DFT results

When tetragonal MnNiGa$_4$ (P4/mmm, tetragonal) (keeping the MnNiSi$_4$ lattice) is calculated with PBEsol, the density of states N(E) averaged over approximately E$_F$ ± 0.2 eV is 0.423 states/eV per atom, the spin polarisation in the vicinity of the Fermi level is -13.62 % and the maximum local spin moment is 1.841 μ_B.
We ran PBEsol on Ni8Zn (I4/mmm) (+2% uniaxial strain along [110]) and found that its density of states N(E) averaged over approximately E$_F$ ± 0.2 eV is 1.566 states/eV per atom, its spin polarisation in the vicinity of the Fermi level is -69.35 %, its maximum local spin moment is 0.515 μ_B, its strain energy is 2.174 meV per atom and its applied uniaxial stress (σ > 0 for tension) is 3.240 GPa.
We ran TM on rhombohedral Ti$_2$Co$_3$Ir (R$\bar{3}$m, rhombohedral) (applied [11$\bar{2}$0]–[0001] shear of +3.38%) and found that its density of states N(E) averaged over approximately E$_F$ ± 0.2 eV is 1.398 states/eV per atom.
We ran r²SCAN on rhombohedral Ta$_2$Cr$_3$Ru (R$\bar{3}$m, rhombohedral) and found that its density of states N(E) averaged over approximately E$_F$ ± 0.2 eV is 1.335 states/eV per atom.
When monoclinic Zr$_4$RuSi$_4$ (C2/m, monoclinic) (applied [010]–[001] shear of +1.2%) is calculated with PBEsol, the density of states N(E) averaged over approximately E$_F$ ± 0.2 eV is 0.481 states/eV per atom, the strain energy is 1.151 meV per atom and the shearing stress is 1.829 GPa.
When orthorhombic Cu$_3$Ge (under uniaxial strain of +1.6% in the [010] direction) is calculated with r²SCAN, the density of states N(E) averaged over approximately E$_F$ ± 0.2 eV is 0.261 states/eV per atom, the strain energy is 0.873 meV per atom and the applied uniaxial stress (σ > 0 for tension) is 1.748 GPa.
When tetragonal RhSn$_2$ (I4/mcm, tetragonal) (+1% equibiaxial strain in (001)) is calculated with AM05, the density of states N(E) averaged over approximately E$_F$ ± 0.2 eV is 0.396 states/eV per atom.
When LuIrAl (P-62m) (-1.2% biaxial strain in the (0001) plane) is calculated with r²SCAN, the density of states N(E) averaged over approximately E$_F$ ± 0.2 eV is 0.625 states/eV per atom, the strain energy is 0.720 meV per atom and the average of the two in-plane principal stresses (tension taken as positive) is -0.484 GPa.
When tetragonal TaCr$_4$Al$_3$ (P4/mmm, tetragonal) is calculated with PBEsol, the density of states N(E) averaged over approximately E$_F$ ± 0.2 eV is 0.682 states/eV per atom, the spin polarisation in the vicinity of the Fermi level is -2.55 %, the maximum local spin moment is 2.505 μ_B and the orbital contribution to the magnetic moment of the most magnetic element is -0.025 μ_B.
When trigonal Y$_3$PBi$_2$ (P$\bar{3}$m1, trigonal) is calculated with PBEsol, the density of states N(E) averaged over approximately E$_F$ ± 0.2 eV is 0.239 states/eV per atom.
We ran HSE06 on hexagonal ScTaPt$_4$Ga$_2$ (P$\bar{6}$m2, hexagonal) and found that its density of states N(E) averaged over approximately E$_F$ ± 0.2 eV is 0.348 states/eV per atom.
When W6PtAl (P4/mmm) is calculated with mTASK, the density of states N(E) averaged over approximately E$_F$ ± 0.2 eV is 0.497 states/eV per atom.
When KrF2 (Fm-3m) (at 4 GPa) is calculated with r2SCAN+D3(BJ) (remark: doubtful: a missing or small moment may come from starting with too little spin, or none), the density of states N(E) averaged over approximately E$_F$ ± 0.2 eV is 2.719 states/eV per atom, the average v$_F$ is 1.101 10⁵ m/s and the relative enthalpy ΔH vs. the I4/mmm polymorph is 858.4 meV per atom.
We ran PBEsol on tetragonal WFe$_3$Ni$_4$ (I4/mmm, tetragonal) (under 4 GPa pressure) and found that its density of states N(E) averaged over approximately E$_F$ ± 0.2 eV is 0.978 states/eV per atom, its spin polarisation in the vicinity of the Fermi level is -24.81 % and its maximum local spin moment is 2.473 μ_B.
When tetragonal Mg$_2$Cd$_2$S$_3$Se (P4/mmm, tetragonal) is calculated with PBEsol, the density of states N(E) averaged over approximately E$_F$ ± 0.2 eV is 0.033 states/eV per atom.
When cubic Nb$_2$CrRu (Fm$\bar{3}$m, cubic) is calculated with WC, the density of states N(E) averaged over approximately E$_F$ ± 0.2 eV is 0.504 states/eV per atom.
When tetragonal Sm$_4$SbSe$_3$ (I4/mmm, tetragonal) (-3% equibiaxial strain in (001)) is calculated with HSE06 (remark: doubtful: the cells may be in different spin or electronic states, so their differences needn't come from the stated change), the density of states N(E) averaged over approximately E$_F$ ± 0.2 eV is 0.647 states/eV per atom, the spin polarisation in the vicinity of the Fermi level is 99.50 % and the maximum local spin moment is 5.761 μ_B.
When orthorhombic Nb$_4$ReMo (Cmmm, orthorhombic) (under 6 GPa pressure) is calculated with r2SCAN-L, the density of states N(E) averaged over approximately E$_F$ ± 0.2 eV is 0.573 states/eV per atom.
When cubic Sc$_6$LuGaO (F$\bar{4}$3m, cubic) (keeping the Y$_6$LuGaO lattice) is calculated with rMS-RPBEl, the density of states N(E) averaged over approximately E$_F$ ± 0.2 eV is 0.868 states/eV per atom.
When tetragonal W$_2$RuPt (P4/mmm, tetragonal) (keeping the W$_2$RuNi lattice) is calculated with r2SCAN-L (remark: doubtful), the density of states N(E) averaged over approximately E$_F$ ± 0.2 eV is 0.442 states/eV per atom.
When trigonal HgSnGaF$_6$ (P3, trigonal) is calculated with r2SCAN+rVV10, the density of states N(E) averaged over approximately E$_F$ ± 0.2 eV is 0.313 states/eV per atom.
When orthorhombic VCo$_2$ (Immm, orthorhombic) is calculated with r²SCAN (remark: doubtful), the density of states N(E) averaged over approximately E$_F$ ± 0.2 eV is 0.842 states/eV per atom, the average v$_F$ is 3.385 10⁵ m/s, the spin polarisation in the vicinity of the Fermi level is -24.77 %, the modulus of rigidity (Hill average) is 85.16 GPa, the E$_{Hill}$ is 223.6 GPa and the maximum local spin moment is 1.557 μ_B.
When cubic BaLaPt$_4$ (F$\bar{4}$3m, cubic) is calculated with PBEsol, the density of states N(E) averaged over approximately E$_F$ ± 0.2 eV is 0.648 states/eV per atom, the modulus of rigidity (Hill average) is 57.77 GPa, the E$_{Hill}$ is 153.6 GPa, the elastic constant C$_{11}$ is 212.0 GPa, the elastic constant C$_{12}$ is 118.7 GPa and the elastic constant C$_{44}$ is 66.63 GPa.
When trigonal Ru$_7$Mn$_3$ (P3m1, trigonal) is calculated with PBEsol, the density of states N(E) averaged over approximately E$_F$ ± 0.2 eV is 0.973 states/eV per atom.